DFT results

ScFe2Ga4 (space group I4/mmm)
functional: GGA-PBEsol
remark: without LO-TO splitting
highest phonon wavenumber at q = 0 (without LO–TO splitting): 285 1/cm

Ba2CoAl (space group R3m)
functional: HSE
remark: without LO-TO splitting
highest phonon wavenumber at q = 0 (without LO–TO splitting): 255 1/cm

PbLaZnNbO6 (space group R3)
functional: MACE-MPA-0 (machine-learned potential)
remark: without LO-TO splitting
highest phonon wavenumber at q = 0 (without LO–TO splitting): 711 1/cm

CrPd2PtNi4 (space group P4/mmm)
functional: GGA-PBEsol
remark: not the ground state; without LO-TO splitting
highest phonon wavenumber at q = 0 (without LO–TO splitting): 266 1/cm

SnSe, sheet, +1.5% biaxial strain in its plane
functional: GGA-PBEsol
remark: without LO-TO splitting
highest phonon wavenumber at q = 0 (without LO–TO splitting): 203 1/cm

ScMnPd4 (space group F-43m)
functional: SevenNet-0 (machine-learned potential)
remark: without LO-TO splitting
highest phonon wavenumber at q = 0 (without LO–TO splitting): 321 1/cm

hexagonal close-packed palladium
functional: PET-OMat-S (machine-learned potential)
remark: without LO-TO splitting
highest phonon wavenumber at q = 0 (without LO–TO splitting): 205 1/cm

C6H12N2S4 (space group P-1), at 4 GPa
functional: r2SCAN+D3(BJ)
remark: without LO-TO splitting
highest phonon wavenumber at q = 0 (without LO–TO splitting): 3271 1/cm

UCd2O5 (space group C2/c), +1% biaxial strain in the (001) plane
functional: GGA-PBEsol
remark: without LO-TO splitting
highest phonon wavenumber at q = 0 (without LO–TO splitting): 701 1/cm

Nb2Co7 (space group C2/m)
functional: MACE-MPA-0 (machine-learned potential)
remark: without LO-TO splitting
highest phonon wavenumber at q = 0 (without LO–TO splitting): 355 1/cm

antiperovskite Cu4N (space group Pm-3m)
functional: MACE-MPA-0 (machine-learned potential)
remark: without LO-TO splitting
highest phonon wavenumber at q = 0 (without LO–TO splitting): 557 1/cm

SnB2Te4 (space group I422)
functional: PET-OMat-S (machine-learned potential)
remark: without LO-TO splitting
highest phonon wavenumber at q = 0 (without LO–TO splitting): 627 1/cm

Sr2ZnPAs (space group Cmc21)
functional: GGA-PBEsol
remark: without LO-TO splitting
highest phonon wavenumber at q = 0 (without LO–TO splitting): 260 1/cm

V8FeCoZn2 (space group I4/mmm)
functional: GGA-PBEsol
remark: without LO-TO splitting
highest phonon wavenumber at q = 0 (without LO–TO splitting): 303 1/cm

ScAgCuAl (space group F-43m)
functional: GGA-PBEsol
remark: without LO-TO splitting
highest phonon wavenumber at q = 0 (without LO–TO splitting): 260 1/cm

Ag2Ir5 (space group I4/mmm)
functional: GGA-PBEsol
remark: without LO-TO splitting
highest phonon wavenumber at q = 0 (without LO–TO splitting): 208 1/cm